DFT results

At the DFT (PBE) level, VTaS$_{8}$ in P422, no. 89 (in the unit cell of TaNbS$_{8}$) shows a spin polarization near the Fermi level of 13.49 %.